DFT results

crystal, system, functional, remark, "coverage-induced shift of the transition-state energy from its clean-surface value, both relative to the gas phase [eV]"
reaction RhCp(CO)2* → Rh(cyclo[CCHCHCHCH])(CO)2* + H* on Rh(111) precovered with 5.7 CO per nm², 1.57 nm² cell, rev-vdW-DF2, "this method missed its lab check on clean surfaces' barriers; the barrier may be too high, as the path starts above the reactants' lowest state; the clean surface's value is doubtful; the clean surface's cell may differ in width", 0.05
reaction Ir(acac)(CO)2* + O* → Ir(CH3C(O)CC(CH3)O)(CO)2* + OH* on Ir(111) precovered with 7.4 O per nm², "1.61 nm² cell, acac: acetylacetonate", optB88-vdW//rev-vdW-DF2, the same calculation in rev-vdW-DF2 missed its lab check on clean surfaces' barriers; the clean surface's cell may differ in width, 2.40
reaction ScCl* → Sc* + Cl* on Al/Sc-terminated Al3Sc(111) precovered with 12.1 N per nm², 1.16 nm² cell, rev-vdW-DF2, "this method missed its lab check on clean surfaces' barriers; the layer has a lower arrangement that the search missed; the barrier may be too high, as the path starts above the reactants' lowest state; the surface itself rearranges; the layer rearranges into a higher form than its reference, and a lower one may exist; may include a further rebuilding of the surface", -2.38
reaction Mo((CH3)3CN)2(N(CH3)2)2* → Mo((CH3)3CN)2(N(CH3)2)* + N(CH3)2* on Si-terminated tetragonal MoSi2(112) precovered with 15.7 Si per nm², 1.65 nm² cell, RPBE//rev-vdW-DF2, the surface itself rearranges; the layer rearranges into a lower form than its reference; the search may have missed a lower arrangement of the layer; the layer is metastable; the clean surface was searched harder than the layer; it binds differently on the clean surface, -0.14
elementary step MoO2I2* → MoO2I* + I* on C-covered Mo(110) with 8.9 preadsorbed C atoms per nm², 1.12 nm² cell, rev-vdW-DF2, "this method missed its lab check on clean surfaces' barriers; the layer has a lower arrangement that the search missed; the surface itself rearranges; the layer rearranges into a higher form than its reference, and a lower one may exist; may include a further rebuilding of the surface; the clean surface's value is doubtful", -0.67
reaction Ru(C2H5)Cp(CO)2* → Ru(C2H4)Cp(CO)2* + H* on Ru(0001) precovered with 10.1 O per nm², 1.59 nm² cell, r²SCAN+rVV10//rev-vdW-DF2, the same calculation in rev-vdW-DF2 missed its lab check on clean surfaces' barriers; it binds differently on the clean surface, 2.01
reaction SiH2Cl2* → SiH2Cl* + Cl* on Ni/Si-terminated NiSi(111) precovered with 1.9 acac per nm², "1.54 nm² cell, acac: acetylacetonate", rev-vdW-DF2, this method missed its lab check on clean surfaces' barriers; it binds differently on the clean surface; the clean surface's cell may differ in width; the clean surface's value is doubtful, -0.31
reaction CpH* → (Cp)* + H* on Al/Ni-terminated NiAl(110) precovered with 6.4 Al(CH3) per nm², 0.94 nm² cell, r²SCAN+rVV10//rev-vdW-DF2, "the same calculation in rev-vdW-DF2 missed its lab check on clean surfaces' barriers; the layer rearranges into a higher form than its reference, and a lower one may exist; it binds differently on the clean surface", 2.10
reaction Cu(acac)2* → Cu(acac)* + acac* on Al-terminated θ-CuAl2(001) precovered with 2.7 CH3CH(CH2)CH3 per nm², "1.83 nm² cell, acac: acetylacetonate", RPBE//rev-vdW-DF2, "the surface itself rearranges; the layer rearranges into a higher form than its reference, and a lower one may exist; the search may have missed a lower arrangement of the layer; the clean surface's value is doubtful", 1.79
the reaction Ti(N(CH3)2)4* → Ti(CH3NCH2)(N(CH3)2)3* + H* on Si-terminated C54-TiSi2(111) precovered with 17.6 Ti per nm², 1.82 nm² cell, RPBE//rev-vdW-DF2, "the barrier may be too high, as the path starts above the reactants' lowest state; the program warned about an electronic state; the clean surface was searched harder than the layer; it binds differently on the clean surface", -1.52